First-principles data

Within r²SCAN+U, zinc iron rhodium oxide (ZnFeRhO4) (Imma, #74) (remark: without LO-TO splitting) is found to have a highest phonon wavenumber at q = 0 (without LO–TO splitting) of 642 1/cm.
Li4P2O7 (P-1, #2) was studied in HSE06 (remark: without LO-TO splitting), where its highest phonon wavenumber at q = 0 (without LO–TO splitting) equals 1210 1/cm.